Computed values

With r2SCAN + SOC, we obtain for C7H9N2NaO6 (P-1) (remark: The undoped crystal's own electrons and holes change the coefficient by 10 μV/K or more up to 10¹⁸ per cm³ at 900 K, and the second set's often at heavier doping and lower temperature too. Those values hang on the gap, and on giving electrons and holes the same relaxation time. r2SCAN usually makes a gap too narrow. HSE06 gives these bands a gap of 2.17 eV; The holes are so heavy that they may hop rather than move in bands, which the calculation assumes) a thermopower S at 900 K (undoped, direction of third-highest electrical conductivity) of 415 uV/K.
Calculations on CuInZrS3 (No. 63) with r2SCAN + SOC (remark: The undoped crystal's own electrons and holes change the coefficient by 10 μV/K or more up to 10¹⁸ per cm³ at 600 K and up to 10¹⁹ at 900 K, and the second set's often at heavier doping and lower temperature too. Those values hang on the gap, and on giving electrons and holes the same relaxation time. r2SCAN usually makes a gap too narrow. HSE06 gives these bands a gap of 1.14 eV) yield a thermopower S (undoped, T = 300 K) of 241 uV/K.